First-principles data

Ba2IrN (P4/mmm) by r²SCAN+rVV10 -> color coordinate L* 73, a* coordinate in CIELAB color space -6, b* 3, CIELAB chroma C* 7
tetragonal ordered Hf3In0.5Ga0.5 (P4/mmm, no. 123) by r2SCAN -> color coordinate L* 81, a* coordinate in CIELAB color space 3, b* 5, CIELAB chroma C* 6
face-centered cubic Pb by r2SCAN -> color coordinate L* 87, a* coordinate in CIELAB color space 1, b* -2, CIELAB chroma C* 2
hexagonal YMg3Ag2 (P63/mmc, no. 194) by r2SCAN -> color coordinate L* 79, a* coordinate in CIELAB color space 10, b* -9, CIELAB chroma C* 14
Ba2Zn3 (Immm) by r2SCAN -> color coordinate L* 80, a* coordinate in CIELAB color space 1, b* 13, CIELAB chroma C* 13
cubic MgIrPtZn (F-43m, no. 216) by r2SCAN -> color coordinate L* 82, a* coordinate in CIELAB color space 0.00, b* 3, CIELAB chroma C* 3
CaSc2Ga9 (P4/mmm) by r2SCAN -> color coordinate L* 89, a* coordinate in CIELAB color space -1, b* 1, CIELAB chroma C* 2
cubic MgRh3C (Pm-3m, no. 221) by r2SCAN -> color coordinate L* 82, a* coordinate in CIELAB color space -2, b* 8, CIELAB chroma C* 8
orthorhombic La2Ru3Si5 (Ibam, no. 72) by r2SCAN -> color coordinate L* 73, a* coordinate in CIELAB color space 0.00, b* 4, CIELAB chroma C* 4
SrAu3Al2 (Cmcm) by r2SCAN -> color coordinate L* 78, a* coordinate in CIELAB color space -1, b* 3, CIELAB chroma C* 4
rhombohedral MgPt4ZnGa2 (R-3m, no. 166) by r2SCAN -> color coordinate L* 76, a* coordinate in CIELAB color space 7, b* 14, CIELAB chroma C* 16
monoclinic AgAu4Ga2 (C2/m, no. 12) by r2SCAN -> color coordinate L* 87, a* coordinate in CIELAB color space 0.00, b* 2, CIELAB chroma C* 2
cubic Ba2IrPtZn6 (Fm-3m, no. 225) by r2SCAN -> color coordinate L* 66, a* coordinate in CIELAB color space 2, b* -8, CIELAB chroma C* 8
orthorhombic YGa2Al (Cmcm, no. 63) by r2SCAN -> color coordinate L* 82, a* coordinate in CIELAB color space 1, b* 0.00, CIELAB chroma C* 1
tetragonal Sr2IrCu3Ge4 (P-4m2, no. 115) by r2SCAN -> color coordinate L* 80, a* coordinate in CIELAB color space 3, b* 19, CIELAB chroma C* 19
tetragonal YSc2Cu3 (P4/mmm, no. 123) by r2SCAN -> color coordinate L* 70, a* coordinate in CIELAB color space -1, b* 12, CIELAB chroma C* 12
orthorhombic LiTl (Cmce, no. 64) by r2SCAN -> color coordinate L* 88, a* coordinate in CIELAB color space 0.00, b* -1, CIELAB chroma C* 1
tetragonal Nb4NiRh4 (I4/mmm, no. 139) by r2SCAN -> color coordinate L* 82, a* coordinate in CIELAB color space -1, b* -1, CIELAB chroma C* 1
tetragonal MgRhAu2 (I4/mmm, no. 139) by r2SCAN -> color coordinate L* 79, a* coordinate in CIELAB color space 3, b* 3, CIELAB chroma C* 4
hexagonal Pd6AlSn2 (P-62m, no. 189) by r2SCAN -> color coordinate L* 80, a* coordinate in CIELAB color space -4, b* 2, CIELAB chroma C* 5
orthorhombic SrCaAl (Cmcm, no. 63) by r2SCAN -> color coordinate L* 80, a* coordinate in CIELAB color space 1, b* 3, CIELAB chroma C* 4
tetragonal CaLa2P2 (P4/mbm, no. 127) by r²SCAN+rVV10 -> color coordinate L* 64, a* coordinate in CIELAB color space 1, b* -3, CIELAB chroma C* 3
hexagonal BaPtSb (P-6m2, no. 187) by r²SCAN+rVV10 -> color coordinate L* 76, a* coordinate in CIELAB color space -3, b* 15, CIELAB chroma C* 15
cubic MnN (F-43m, no. 216) by r2SCAN -> color coordinate L* 76, a* coordinate in CIELAB color space 0.00, b* 11, CIELAB chroma C* 11
cubic ordered Mg0.5Zn0.5Ni (Fm-3m, no. 225) by r2SCAN -> color coordinate L* 81, a* coordinate in CIELAB color space -3, b* 20, CIELAB chroma C* 20
tetragonal Ru2Si (I4/mmm, no. 139) by r2SCAN -> color coordinate L* 82, a* coordinate in CIELAB color space -1, b* -1, CIELAB chroma C* 1
monoclinic Ti2Pd5Pt5 (C2/m, no. 12) by r2SCAN -> color coordinate L* 85, a* coordinate in CIELAB color space 0.00, b* -1, CIELAB chroma C* 1
tetragonal Sr2AgIn7 (P-4m2, no. 115) by r2SCAN -> color coordinate L* 82, a* coordinate in CIELAB color space 4, b* -4, CIELAB chroma C* 6
hexagonal DyMgAg (P-62m, no. 189) by r2SCAN -> color coordinate L* 85, a* coordinate in CIELAB color space -2, b* 8, CIELAB chroma C* 8
orthorhombic Sc2CuB6 (Pbam, no. 55) by r2SCAN -> color coordinate L* 72, a* coordinate in CIELAB color space 0.00, b* 4, CIELAB chroma C* 4
tetragonal Ho4Co3Ga16 (P4/mmm, no. 123) by r2SCAN -> color coordinate L* 80, a* coordinate in CIELAB color space 0.00, b* 0.00, CIELAB chroma C* 0.00
YPd2Sn (P21/m) by r2SCAN -> color coordinate L* 73, a* coordinate in CIELAB color space 8, b* 17, CIELAB chroma C* 19